Calculated properties

formula & symmetry & system & theory & remark & result & observed \\
\hline
rhombohedral SnGe4SSe4 & R3m & - & r2SCAN meta-GGA & - & lowest optical phonon frequency at Γ (imaginary shown as negative) 35.34 cm⁻¹ & - \\
hexagonal BI3 (boron triiodide) & P6_3/m & at 4 GPa & r²SCAN+D3(BJ) & - & computed bandgap energy 2.44 eV & - \\
rock-salt ZrC & Fm-3m & -1% uniaxial strain along [111] & CHGNet 0.3.0 (machine-learned potential) & without LO-TO splitting & highest phonon wavenumber at q = 0 (without LO–TO splitting) 324 cm⁻¹ & unstrained ZrC (Fm-3m): zone-centre TO phonon 13 THz (zone-centre optical mode, TO and LO not distinguished) \\
tetragonal manganese palladium phosphide (MnPd5P) & P4/mmm & on the lattice of MnNi5P & DFT (PBEsol) & - & lowest optical phonon frequency at Γ (imaginary shown as negative) 146.4 cm⁻¹ & - \\
Co3Si & Fm-3m & - & MACE-MPA-0 (machine-learned potential) & - & lowest optical phonon frequency at Γ (imaginary shown as negative) 192.7 cm⁻¹ & - \\
SiSn & R-3m & +0.5% uniaxial strain along [0001] & DFT-LDA & - & computed bandgap energy 0.00 eV & - \\
ScGaAlN3 & P63mc & - & r²SCANh & - & computed bandgap energy 4.15 eV & - \\
HgZn2Te3 & C2 & - & DFT (PBEsol) & - & shear sound speed (polycrystalline) 1.734 km/s; Debye temperature (elastic) 192.3 K & - \\
trigonal strontium lanthanum copper arsenide (SrLaCu2As2) & P-3m1 & - & r2SCAN meta-GGA & - & electrical resistivity at 300 K 78.9 micro-ohm cm & - \\
monoclinic magnesium lanthanum zirconium oxide (MgLa2ZrO6) & C2/m & - & MACE-MPA-0 (machine-learned potential) & - & lowest optical phonon frequency at Γ (imaginary shown as negative) 36.81 cm⁻¹ & - \\
Sr3CaBr8 & I4/mmm & - & B1WC & - & computed bandgap energy 5.11 eV & - \\
PtSi2 & Fm-3m & - & SCAN & doubtful & mean Fermi speed 7.570 10⁵ m/s & - \\
trigonal sodium strontium indium fluoride (NaSrInF6) & P312 & - & LDA (VWN) & - & computed bandgap energy 5.36 eV & - \\
Ti2SSe3 & P-3m1 & - & r2SCAN meta-GGA & doubtful: it includes the strain energy of another functional's geometry & enthalpy of formation -1.35 eV/atom & - \\
monoclinic cerium zirconium palladium antimonide (CeZrPd2Sb2) & C2/m & - & mBEEF & - & max. atomic spin moment ms 1.010 μB & - \\
trigonal InGa3N3As & P3m1 & - & HSE06 hybrid DFT & - & lowest optical phonon frequency at Γ (imaginary shown as negative) 59.68 cm⁻¹ & - \\
L21 TiCo2Al & - & +2% uniaxial strain along [110] & r2SCAN meta-GGA & without LO-TO splitting & highest phonon wavenumber at q = 0 (without LO–TO splitting) 354 cm⁻¹ & - \\
rhombohedral barium lithium germanide (Ba2Li3Ge) & R-3m & - & WC & - & N(E) within ~0.2 eV of EF 1.017 states/eV per atom & - \\
CaMg2Pt3 & P4/mmm & - & r2SCAN meta-GGA & - & calculated density 11.01 g/cm^3; mean nearest-neighbour (NN) spacing 2.767 Å; cell length a 3.075 Å; unit cell dimension c 10.75 Å; mean first-shell distance at the Pt site 2.945 Å & - \\
tetragonal lanthanum zirconium tantalum oxide (LaZrTaO6) & P4_2nm & - & r2SCAN meta-GGA & - & lowest optical phonon frequency at Γ (imaginary shown as negative) -41.99 cm⁻¹; average high-frequency dielectric constant 4.621; directionally averaged long-wavelength refractive index 2.150; birefringence Δn (ne − no) 0.058 & - \\
tetragonal titanium palladium phosphide (TiPd5P) & P4/mmm & - & PBEsol+DMFT & - & maximum long-time d-shell magnetic moment in the paramagnetic phase 0.253 μB; largest instantaneous d-shell magnetic moment 1.594 μB; quasiparticle mass renormalisation 1.177 & - \\
tetragonal Fe-Ni-Al compound FeNi3Al4 & P4/mmm & - & DFT (PBEsol) & - & enthalpy of formation -0.60 eV/atom & - \\
tetragonal Hf-W compound HfW & P4/nmm & - & optB88-vdW & - & N(E) within ~0.2 eV of EF 1.273 states/eV per atom; mean Fermi speed 3.285 10⁵ m/s & - \\
AgInGa4S4Se4 & P-42m & - & HSE06 hybrid DFT & - & enthalpy of formation -0.67 eV/atom & - \\
AlP & P42/mnm & - & DFT (PBEsol) & - & lowest optical phonon frequency at Γ (imaginary shown as negative) 42.32 cm⁻¹; average lattice thermal conductivity at 300 K 37.53 W/mK; κL perpendicular to c at 300 K 32.38 W/mK; κph ∥ c at 300 K 47.86 W/mK; κl,avg (300 K, no isotope scattering) 37.53 W/mK & AlP (zincblende, F-43m): thermal conductivity 0.9 W/(cm K), thermal conductivity 90 W/(m K) (298 K) \\
trigonal V-Mo compound VMo2 & P-3m1 & - & HSE06 hybrid DFT & - & computed bandgap energy 0.00 eV & - \\
monoclinic silver zinc aluminum telluride (AgZnAlTe3) & Cm & - & r²SCAN+rVV10 & - & volume 29.6 Å3/atom & - \\
rhombohedral Ga2Al3PBi4 & R3m & - & WC & doubtful: it includes the strain energy of another functional's geometry & enthalpy of formation 0.02 eV/atom & - \\
tetragonal iridium palladium silicide (Ir2PdSi2) & P4/mbm & - & SevenNet-0 (machine-learned potential) & without LO-TO splitting & highest phonon wavenumber at q = 0 (without LO–TO splitting) 406 cm⁻¹ & - \\
MgCu2SiSTe3 & Cm & - & MACE-MPA-0 (machine-learned potential) & - & polycrystalline shear modulus in the Voigt-Reuss-Hill approximation 18.07 GPa; aggregate Young's modulus Y (VRH) 48.24 GPa; Poisson's ratio (Voigt–Reuss–Hill average) 0.335; longitudinal acoustic velocity (polycrystalline average) 3.923 km/s; shear sound speed (polycrystalline) 1.953 km/s; Debye temperature (elastic) 220.1 K & - \\
tetragonal Ti-Cu-Al compound TiCuAl3 & I4mm & - & HSE06 hybrid DFT & - & volume 15.0 Å3/atom & - \\
MnCuZn6 & P4/mmm & - & HSE06 hybrid DFT & - & lowest optical phonon frequency at Γ (imaginary shown as negative) 72.15 cm⁻¹ & - \\